First-principles data

Within HSE06 on r2SCAN geometries, an O atom (bonded to 3 In and 1 Zn; 3.23 Å from the defect) at interstitial H (charge +1; as a hydroxyl; nearest metals Zn at 2.4 Å, Zn at 2.5 Å, Zn at 2.6 Å, Zn at 2.7 Å and In at 2.7 Å) in a-In-Zn-O (cation ratio In:Zn = 1:2) (remark: such values missed their lab check; a learned potential made the glass; the sign means little, as η is near 1) is found to have a C_Q (e²qQ/h) of ¹⁷O of -1.64 MHz.
An O atom (bonded to 2 In and 2 Ga at 1.84 to 2.31 Å) in a-In-Ga-O (cation ratio In:Ga = 2:1) (pristine structure from quench run 8) was studied in LAK on r2SCAN geometries (remark: such values missed their lab check; a learned potential made the glass), where its C_Q (e²qQ/h) of ¹⁷O equals -1.49 MHz.